First-principles data

wurtzite GaN with 4.17% Sr and 4.17% Sn on the cation sublattice, fully relaxed, single Ga44Sr2Sn2N48 SQS; r2SCAN+rVV10; cell volume per cation: 23.52 Å³; lattice constant ratio (c/a): 1.624; internal parameter u averaged over the cell: 0.3776
α-Al2O3 [R-3c], As on O's site; r²SCAN; distance between As and its nearest neighbor O in the +5 charge state: 1.71 Å; off-center displacement of As (charge state +5): 1.14 Å; distance between As and its nearest neighbor O in the +3 charge state: 1.83 Å; off-center displacement of As (charge state +3): 1.23 Å; distance between As and its nearest neighbor O in the +1 charge state: 2.00 Å; off-center displacement of As (charge state +1): 0.63 Å
gaseous RuI2, name: ruthenium diiodide; B2GP-PLYP-D3(BJ)//ωB97X-D3(BJ) (remark: not checked against measurements; a ground state's spin is unsure); adiabatic ionisation potential (AIP): 8.59 eV
the aqueous cleavage of the Al-O bond of Al(OH)2(H2O)-OSi(OH)3 (a cluster model of a silicate of Al) by H2O2 (keeping its O-O bond), 3 further explicit waters, etchant at 1 mol/L, a path on which the metal first binds the new group; ωB97M-V/SMD//B3LYP-D4 (remark: this method missed its lab check; the change with temperature is unreliable; the metal has fewer neighbors than in many solids, so may react far more easily than its film; the metal may hold too few waters; ωB97M-V's barriers on metals are below measured ones; forms with a further bridge, which can be much lower, were left out); activation free energy at 80 °C (largest rise from the reactants or any earlier minimum): 62.9 kJ/mol; log10 of the Eyring rate constant per bond (s⁻¹) at 80 °C and 1 M etchant: 3.6
a-SiO2 slab with 4.1 surface OH per nm², reaction O-[C6H15Si]* + MoO2Cl2 → O-MoOCl2(O[C6H15Si])* at a full inhibitor layer of butyl(dimethylamino)dimethylsilane (bound by SiMe2(nBu)(NMe2) + H* → SiC6H15* + C2H7N; 2.1 per nm²), less one molecule per cell,, 1.45 nm² supercell; rev-vdW-DF2//r2SCAN+rVV10 (remark: not checked against measurements; one patch of a glass that a learned potential made; the slab has a lower form); reaction energy from the separated reactants to the adsorbed products: -0.39 eV
pristine Cu(111), MoCl5 adsorbed on a full inhibitor layer of ethanol (bound by EtOH → C2H5O* + ½ H2; 4.7 per nm²), 1.48 nm² supercell; transition-state theory on rev-vdW-DF2//r2SCAN+rVV10 (remark: not checked against measurements; the inhibitors move aside, over an unknown barrier; with estimated vibrations); activation energy for molecular desorption from the Arrhenius equation at 400 °C: 2.02 eV; log10 of the molecular desorption rate constant in s⁻¹ at 250 °C: -1.8; log10 of the molecular desorption rate constant in s⁻¹ at 400 °C: 2.6; log10 of the molecular desorption rate constant in s⁻¹ at 550 °C: 5.3
polar orthorhombic (Pca21) Hf0.5Zr0.5O2 with La on 3.12% of the cation sites, Sc on 3.12% of the cation sites and compensating vacancies on 1.56% of the O sites, stress-free, one quasi-random Hf15Zr15LaScO63 cell, uniform polarization reversal through the tetragonal structure; r2SCAN+rVV10 (remark: the tetragonal structure is distorted); mean anion–cation relative displacement: 0.529 Å; effective charge of an anion over its travel: -1.96 e
gas-phase reaction V(NtBu)H3 → V(NtBu)H2 + H; a collision-limit estimate on CCSD(T)//PBE0-D3(BJ) (remark: not checked against measurements); maximum possible log10 k∞ at 200 °C, k∞ in s⁻¹: -9.1; maximum possible log10 k∞ at 300 °C, k∞ in s⁻¹: -4.5; maximum possible log10 k∞ at 400 °C, k∞ in s⁻¹: -1.2
one Al atom incorporated in the a-SiC:H network with 42% H, q = +1, cell-to-cell mean; r²SCAN (remark: the glass is a bond-switching model); M_tot at the migration TS: 0 μB; nearest-neighbor distance of Al at the transition state of migration: 1.72 Å; distortion energy of the amorphous matrix at the saddle point for migration: 2.85 eV
isolated slab with 6 metal-atom layers built from bulk P21/c ZrO2 in the (-111) orientation, double-sided H2O adsorption, 2 per side per 44 Å² cell; r2SCAN+rVV10 (remark: not checked against measurements); E_form from bulk monoclinic P21/c and free molecular H2O at 0 K: 74.5 meV per cation
half-monolayer (2×1) phase of O in triply coordinated sites on Mo(110), Cl atom (in Cl3Hf; bonded to Hf) of reacted HfCl4 (split into Cl3Hf (on Mo and O) and Cl (on Mo)), coverage 0.89 × 10¹⁴ cm⁻²; RPBE ΔSCF on r2SCAN+rVV10 geometries (remark: not checked against measurements; other products may be lower); Cl 2p3/2 XPS chemical shift referenced to Cl bonded to Hf in the free HfCl4 molecule after addition of the adsorbate-free surface's work function: -1.95 eV
InGaZnO4 (amorphous, quench rate = 270 K/ps), Zn atom (bonded to 5 O; 2.73 Å from the defect) at interstitial H (charge +1; as a hydroxyl; nearest metals Ga at 2.3 Å, Ga at 2.7 Å, Zn at 2.7 Å, In at 2.8 Å and Zn at 3.0 Å); HSE06 on r2SCAN geometries (remark: such values missed their lab check; a learned potential made the glass); ⁶⁷Zn NQCC (C_Q): 18.1 MHz
gas-phase reaction MoCl2(OH)3 → MoCl2(OH)2 + OH; a collision-limit estimate on ωB97M(2)//PBE0-D3(BJ) (remark: not checked against measurements); maximum possible log10 k∞ at 200 °C, k∞ in s⁻¹: -14.8; maximum possible log10 k∞ at 300 °C, k∞ in s⁻¹: -9.1; maximum possible log10 k∞ at 400 °C, k∞ in s⁻¹: -5.0
solid Ga2(mmp)2(Me)4, molecular solid, P21/c, 2 f.u. per primitive cell, assumed isostructural with the indium analogue; r2SCAN-D4//rev-vdW-DF2 (remark: the same calculation in rev-vdW-DF2 missed its lab check on differences between like compounds; melting and decomposition are ignored; this method overstates metal-organics' vapor pressures, on average over tenfold); log10 of the 25 °C saturation vapor pressure in Pa: -0.7; log10 of the 50 °C saturation vapor pressure in Pa: 0.7; log10 of the 100 °C saturation vapor pressure in Pa: 2.9; log10 of the 150 °C saturation vapor pressure in Pa: 4.7; temperature at which the vapour pressure of the solid reaches 1 Torr: 353 K
SiBr2I adsorbed on Si-terminated Mo3Si(110); rev-vdW-DF2; closest Si(ads)–Mo(surf) contact: 2.46 Å; shortest Si-Si bond length at the adsorbate/surface interface: 2.93 Å; closest Br(ads)–Mo(surf) contact: 2.83 Å; closest I(ads)–Mo(surf) contact: 2.99 Å; longest bromine-silicon bond length in the adsorbate: 2.43 Å; Si–I bond distance in the adsorbate: 2.71 Å
reaction BC* → B* + C* on Al/Sc-terminated Al3Sc(111); harmonic transition-state theory on r2SCAN+rVV10//rev-vdW-DF2 (remark: the same calculation in rev-vdW-DF2 missed its lab check on barriers); log10 of the rate constant of the forward reaction in s⁻¹ at 200 °C: 0.7; log10 of the rate constant of the forward reaction in s⁻¹ at 300 °C: 2.8; log10 of the rate constant of the forward reaction in s⁻¹ at 400 °C: 4.3
isolated neutral Mg–W diatomic system, lowest-lying electronic state obtained; scalar-relativistic r2SCAN; excitation energy from the lowest to the next electron configuration found at 1.5 Å: 0.60 eV; excitation energy from the lowest to the next electron configuration found at 1.6 Å: 0.09 eV; excitation energy from the lowest to the next electron configuration found at 2 Å: 0.47 eV; excitation energy from the lowest to the next electron configuration found at 2.2 Å: 0.88 eV
InMe3 adsorbed on bare β-Si3N4(0001), coverage 0.67 per nm², intact; r2SCAN+rVV10 (remark: partly dissociated, with a bond stretched by over 18%; the surface is metastable, as it has a lower form; at best metastable, as a reacted form is lower in r2SCAN+rVV10); shortest bond length between an In atom of the adsorbate and an N atom of the surface: 2.22 Å; shortest bond length between an C atom of the adsorbate and an Si atom of the surface: 1.87 Å; largest Δr(In–C) upon adsorption: 0.570 Å
SiHCl3 on bare beta-Ga2O3(010), molecular adsorbate, areal density 0.73 nm⁻²; r2SCAN+rVV10 (remark: the surface is metastable, as it has a lower form; at best metastable, as a reacted form is lower in r2SCAN+rVV10); net atoms-in-molecules (Bader) charge on the adsorbate: 0.28 e; vacuum level shift ΔE_vac due to adsorption: 0.76 eV
the gas-phase dissociative ionization e⁻ + cyclohexene → C6H9⁺ (SMILES [CH]1C=CCCC1) + H + 2 e⁻; CCSD(T)//ωB97X-D3(BJ); thermodynamic threshold energy at 0 K: 10.60 eV
gas-phase ion-pair formation e⁻ + HfPhCl3 → HfPhCl2⁺ (rearranged) + Cl⁻ + e⁻; B2GP-PLYP-D3(BJ)//ωB97X-D3(BJ) (remark: not checked against measurements); thermodynamic threshold energy at 0 K: 8.51 eV
CHCHC* dissociation to CHC* + CH* over the Ru/Si-terminated CsCl-type RuSi(110) slab; rev-vdW-DF2; breaking C–C bond length in the transition state: 2.09 Å; magnitude of the imaginary frequency at the transition state in the rigid-slab approximation: 441 cm⁻¹; net QTAIM charge on the adsorbate in the transition state: -1.98 e; ZPVE correction to the forward barrier height: -0.12 eV
the reaction 2 Ru(CO)5(g) + Si3H8(g) → Ru2Si3(s) + 10 CO(g) + 4 H2(g); RPBE//rev-vdW-DF2 (remark: this method missed its lab check, putting depositions too far uphill); reaction energy from total electronic energies: 3.17 eV; Δ_rG at 200 °C, p_i = 1 bar for every gas: -4.10 eV; Δ_rG at 300 °C, p_i = 1 bar for every gas: -5.47 eV; Δ_rG at 400 °C, p_i = 1 bar for every gas: -6.83 eV
a free-standing (110) film of 6 cation layers cut from tetragonal (P42/nmc) Hf0.5Zr0.5O2, indexed on a 3.6 × 3.6 × 5.2 Å cell, Hf and Zr in alternate planes, with 2 × (O replaced by 2 F) on each face per 26 Å² cell; HSE06 on r2SCAN+rVV10 geometries (remark: this method missed its lab check; it may have no barrier to the lower form; only metastable; the k-mesh can miss a band edge); bulk-referenced ionization potential (average of the two surfaces): 9.09 eV